DFT results

K2Al2As2O7 (P-3m1) by r²SCAN -> hole mass (in the ab plane) 8.7 m_e, hole mass (along c) 3.4 m_e
ZrNbCr (Imma) by r²SCAN -> largest spin moment within a sphere 2.58 μB, best other order less best altermagnet -13 meV per magnetic atom
Ba6Au2P (barium gold phosphide) (Pnnm) by r²SCAN -> energy of formation -0.68 eV/atom
intermetallic Y3Ru2Sn (P4/mmm) by r²SCAN -> electrons per atom (filled shells, Y 4d) 2.1, band centre from the Fermi level (filled shells, Y 4d) -2.01 eV, electrons per atom (filled shells, Ru 4d) 7.5, band centre from the Fermi level (filled shells, Ru 4d) -1.66 eV, electrons per atom (filled shells, Sn 5s) 1.4, band centre from the Fermi level (filled shells, Sn 5s) -7.75 eV